Computed values

compound & space group & case & method & remark & result \\
\hline
chlorine transfer from adsorbed Ta(NH)Cl$_{4}$ to the N-terminated ε-TaN(10-11) surface to form adsorbed Ta(NH)Cl$_{3}$ & - & - & harmonic transition-state theory on RPBE//rev-vdW-DF2 & a bond is so stretched that an adsorbate may be little more than its pieces; the path may not begin at the reactant's pose & log10 of the forward rate constant in s⁻¹ (200 °C) 11.5; log10 of the forward rate constant in s⁻¹ (300 °C) 11.7; log10 of the forward rate constant in s⁻¹ (400 °C) 11.8 \\
a single Ir adatom on bare TaC(100) & - & - & transition-state theory on RPBE with r2SCAN+rVV10's prefactor & the same calculation in r2SCAN+rVV10 missed its lab check on barriers & rate per path of hopping in the easiest direction (25 °C) 26 s⁻¹; rate per path of hopping in the easiest direction (100 °C) 2800 s⁻¹; rate per path of hopping in the easiest direction (250 °C) 600000 s⁻¹; rate per path of hopping in the easiest direction (400 °C) 1.2e+07 s⁻¹ \\
β-Si$_{3}$N$_{4}$(0001) with mixed NH$_{2}$ (6.0 per nm²) and NH (6.0 per nm²) termination & - & reaction N-H* + SiMe(NMe2)3 → N-SiMe(NMe2)2* + HNMe2 (first ligand exchange), 1.50 nm² supercell & r2SCAN+rVV10 & - & H-N distance at the transition state (a bond that the reaction forms) 1.04 Å; Si-N distance at the transition state (a bond that the reaction forms) 2.48 Å; N-H distance at the transition state (a bond that the reaction breaks) 1.96 Å; Si-N distance at the transition state (a bond that the reaction breaks) 1.89 Å; lower bound on the transition state's imaginary frequency 112 cm-1 \\
gaseous MoCp2F & - & name: bis(cyclopentadienyl)fluoromolybdenum & ωB97M-V//ωB97X-D3(BJ) & not checked against measurements; spin-contaminated & vertical ionization energy 6.24 eV \\
nitrided SiO$_{2}$ film on the Si(001) substrate & - & Si atom (bonded to 1 N at 1.63 Å and 3 O at 1.64 to 1.67 Å; 1.6 Å from the defect's centre; 2.2 Å into the amorphous SiO2 from the interface) at an N dangling bond (backed by two Si) (charge -1; 1.8 Å into the amorphous SiO2 from the interface) in a stack & r2SCAN ΔSCF on HSE06 geometries & atoms' shifts narrowly missed their lab check; one small model of the interface; the frozen core made Si's shifts 12% too large in test molecules & core-level Si 2p binding-energy shift (relative to the same atom without the defect) -1.69 eV \\
unimolecular decomposition AlCl2(OCH2CF3)⁻ → OCH2CF3 + AlCl2⁻ in vacuum & - & - & ωB97M-V//ωB97X-D3(BJ) & not checked against measurements & dissociation energy at 0 K 3.71 eV \\
gaseous MoCl2I & - & name: dichloroiodomolybdenum & PBE0-D3(BJ)//ωB97X-D3(BJ) & not checked against measurements & vertical ionization energy 8.79 eV; adiabatic ionization energy 8.67 eV; adiabatic electron affinity 2.58 eV \\
gaseous TiF(NH2) & - & name: amidofluorotitanium & ωB97M-V//ωB97X-D3(BJ) & not checked against measurements & vertical ionization energy 7.16 eV; adiabatic ionization energy 6.99 eV; vertical electron affinity 0.63 eV; adiabatic electron affinity 0.70 eV; anion vertical detachment energy 0.72 eV \\
silicon & Fd-3m & strained along the (110) plane normal, no lateral cell relaxation & RPBE & - & true tensile stress (at 1.2% tensile strain) 2.04 GPa; true tensile stress (at 3% tensile strain) 4.86 GPa; true tensile stress (at 6% tensile strain) 9.04 GPa; true tensile stress (at 9% tensile strain) 12.5 GPa; true tensile stress (at 12% tensile strain) 15.2 GPa; true tensile stress (at 15% tensile strain) 17.3 GPa \\
gas-phase reaction Co2(CO)8 → 2 Co(CO)4 & - & - & r2SCAN-D4//PBE0-D3(BJ) & not checked against measurements; the dimer is a loose pair & dissociation enthalpy at 298 K 121.9 kJ/mol \\
monoclinic hafnium oxide & - & Si$_\text{Hf}$ & r2SCAN with HSE06 band edges & - & zero phonon line (hole capture at charge -1) 4.47 eV; relaxation energy (hole capture at charge -1) 2.02 eV; mean phonon energy (hole capture at charge -1) 43 meV; lower bound on the Huang Rhys factor (hole capture at charge -1) 47.6; classical barrier to nonradiative capture (hole capture at charge -1) 0.74 eV; emission width at 300 K (hole capture at charge -1) 0.84 eV \\
wurtzite ZnO containing 4.17 at.% beryllium relative to total cations & - & zero stress, one Zn$_{46}$Be$_{2}$O$_{48}$ special quasirandom structure (SQS), single-domain & PBEsol & not checked against measurements & elastic constant C11 207 GPa; elastic constant C12 123 GPa; elastic constant C13 110 GPa; elastic constant C33 223 GPa; elastic constant C44 38 GPa \\
cyclo[CCHCHCHCHCH]* ⟶ CHCHCHCHCHC* on TiN(100) with mixed N/Ti termination & - & - & RPBE//rev-vdW-DF2 & - & activation barrier from the adsorbed reactant 2.97 eV \\
the reaction cyclo[CH(SiI2)CHCHCHCH]* → cyclo[CH(SiI)CHCHCHCH]* + I* on Si-terminated PtSi(011) (axes b < a < c) & - & - & harmonic transition-state theory on rev-vdW-DF2 & this method missed its lab check on barriers & log10 of the forward rate constant in s⁻¹ (200 °C) 8.5; log10 of the forward rate constant in s⁻¹ (300 °C) 9.2; log10 of the forward rate constant in s⁻¹ (400 °C) 9.8; log10 of the backward rate constant in s⁻¹ (300 °C, per site at unit coverages) 6.3 \\
amorphous InGaZnO$_{4}$ & - & O atom (neighbours Ga at 1.90 Å (which has 4 O), Zn at 2.05 Å (4 O), In at 2.16 Å (5 O), In at 2.30 Å (6 O)), pristine structure from quench run 3, 1 eV line broadening, absolute energy scale set by the measured peak of ZnO & r2SCAN with half a core hole & such values missed their lab check; a learned potential made the glass & onset of the O K-edge absorption (where the cross-section reaches 0.25 Mb) 531.97 eV; centroid of the O K-edge absorption (over 528 to 548 eV) 538.71 eV; peak energy of the O K-edge absorption (1st of 3 peaks) 534.5 eV; peak energy of the O K-edge absorption (2nd of 3 peaks) 539.9 eV; peak energy of the O K-edge absorption (3rd of 3 peaks) 545.1 eV \\
rutile TiO2 with 2 Ga for Ti and 1 O vacancy in 8 formula units & - & lowest arrangement found, (110) film at 0% biaxial strain, space group Cm, the ideal rutile cell's axes a ≤ b, single domain at 0 K and fixed strain & r2SCAN+rVV10 with PBEsol's Born charges and ε∞ & this method missed its lab check; functionals disagree on whether it's polar; for one orientation of the dopants; the cell is polar, so this may be a frozen ferroelectric's response; undoped rutile TiO2 comes out much too soft & mean static permittivity 188; static permittivity normal to the film 84.2; static permittivity along a 254; static permittivity along b 254; static permittivity along c 54.7 \\